Calculated properties

formula & symmetry & case & theory & remark & result \\
\hline
interstitial O at the coincidence interface of C54 TiSi2(001) with Ta-terminated WC-type TaN(0001) & - & area per solute 1.38 nm², commensurate at 7:19 surface cells, twist angle of 4.2°, in-plane strains of -1.2% and -1.8% in TaN, lattice axes labelled a < b < c & r2SCAN & not checked against measurements; an idealized interface, with no sites tried inside the TaN; the host has moments that may be an artifact; the conductor would break within itself first & ΔE$_{FS}$ of an interstitial solute, bulk TiSi$_2$ site to TiSi$_2$ fracture surface (negative if bound) -2.84 eV \\
β-Ga$_2$O$_3$ & #12 & Sb$_{\mathrm{Ga}}$ defect, Ga_oct site, charge state +2, n$_{def}$ = 1 × 10²⁰ cm⁻³, scattering by free carriers not included, isotropic average & PBEsol (partly with r2SCAN force constants) + T-matrix and Boltzmann transport & the same calculation in r2SCAN missed its lab check on dopants that give free carriers; the defect's scattering is probably a little low; probably a little high, from the phonon mesh & relative decrease in lattice thermal conductivity κ$_L$ at 300 K 8.7 %; additional thermal resistivity at 300 K 5.6 m K/kW \\
gas-phase reaction e + IrF$_3$(OH) → IrF$_2$(OH) + F⁺ + 2e & - & - & PBE0-D3(BJ)//ωB97X-D3(BJ) & not checked against measurements & thermochemical onset at 0 K 21.18 eV \\
W-doped Σ5 (210)[001] symmetric tilt grain boundary in fcc Cu & - & occupying Cu lattice sites, 7.0 solutes per nm² & LAK + Landauer transport & the same calculation in r2SCAN missed its lab check on pure metals' clean boundaries; may not be converged & solute-induced increase in specific grain boundary resistance 0.99 fΩ m²; RA product 1.14 fΩ m²; mean electron reflectance 56.7 %; Landauer–Büttiker conductance per unit area 0.4997 ×10¹⁵ S/m² \\
monoclinic HfO$_2$ & #14 & Ni$_{\mathrm{i}}$ defect, direction-averaged, defect charge +2, carrier-phonon scattering not included & PBEsol (partly with r2SCAN force constants) + T-matrix and Boltzmann transport & the same calculation in r2SCAN missed its lab check on dopants that give free carriers; the defect's scattering is probably a little low; the host's anharmonic force constants fit less well than usual & lattice thermal conductivity (LTC) with 1 × 10^17 defects/cm^3 at T = 300 K 13.1 W/m·K; lattice thermal conductivity κ$_L$ (300 K, 1e18 defects/cm³) 13.1 W/m·K; lattice thermal conductivity (LTC) with 1 × 10^19 defects/cm^3 at T = 300 K 12.9 W/m·K; lattice heat conductivity for 1 × 10²⁰ defects per cubic centimetre at 300 K 11.3 W/m·K; lattice thermal conductivity at 300 K for a defect concentration of 1 × 10²¹ cm⁻³ 6.59 W/m·K \\
an O vacancy near the interface of amorphous HfO2 on amorphous In3GaZn2O8 & - & 0.0 Å into the amorphous HfO2 from interface 2, total charge +2, reaction: H in the O vacancy + H on a nearby anion → the vacancy + H2 & HSE06 & one path at one site in one model; not checked against measurements & back-reaction barrier, E$_b$,rev 0.13 eV \\
reaction Ni(CH3CH(CH3)NCHCNCH(CH3)CH3)(iPr-dad)* → Ni(iPr-dad)* + CH3CH(CH3)NCHCNCH(CH3)CH3* on Si-terminated NiSi2(111) & - & iPr-dad: 1,4-diisopropyl-1,4-diazabutadiene & RPBE//rev-vdW-DF2 & - & barrier height from the adsorbed reactant to the transition state 1.19 eV \\
a-InGaZnO$_4$ (cooling rate 270 K/ps) & - & O atom (bonded to 2 In and 2 Ga; 3.92 Å from the defect) at an O vacancy (charge 0; the missing O was bonded to 1 In, 2 Ga and 1 Zn; nearest metals In at 1.2 Å, Ga at 1.7 Å, Ga at 2.3 Å, Zn at 2.6 Å and In at 3.6 Å) & r2SCAN & such values missed their lab check; a learned potential made the glass & ¹⁷O NMR quadrupolar coupling parameter C_Q -1.73 MHz; η (EFG) 0.76 \\
fluorite CaF$_2$ & - & Sc$_{\mathrm{Ca}}$ defect & r2SCAN & - & N$_{unpaired}$ (q = +1) 0.0; N$_{unpaired}$ (q = 0) 1; N$_{unpaired}$ (q = -2) 1; Sc local moment for q = 0 (PAW sphere) 0.81 μB; Sc local moment for q = -2 (PAW sphere) 0.56 μB \\
clean TiN(100) & - & MoCl5 adsorbed on a full inhibitor layer of aniline (bound by aniline → C6H6N* + ½ H2; 4.5 per nm²), 1.78 nm² periodic slab, gas held at 10 Pa & transition-state theory on r2SCAN+rVV10 & not checked against measurements; it binds more strongly between the inhibitors; its electronic state is in doubt; the adsorbed precursor is ionized, so this holds only at about one per cell; with estimated vibrations & log10 θ$_{eq}$ of the intact molecule at 400 °C, neglecting reactions -4.7 \\
the reaction Rh(hfac)(CO)2* → Rh(hfac)(CO)* + CO* on Rh(111) & - & hfac: hexafluoroacetylacetonate & harmonic transition-state theory on RPBE//rev-vdW-DF2 & - & log10 k$_f$(200 °C) in s⁻¹ 10.7; log10 k$_f$(300 °C) in s⁻¹ 11.2; log10 k$_f$(400 °C) in s⁻¹ 11.6; log10 of the reverse reaction rate per site in s⁻¹ at unit coverages and 300 °C 9.5; common logarithm of the reaction probability per molecule striking the surface from the gas at 300 °C -4.7 \\
HfHNCl* on Hf/N-terminated HfN(100) & - & - & r2SCAN+rVV10//rev-vdW-DF2 & the same calculation in rev-vdW-DF2 missed its lab check & energy of formation from Hf(s), HCl(g), NH$_3$(g) and H$_2$(g) -4.00 eV \\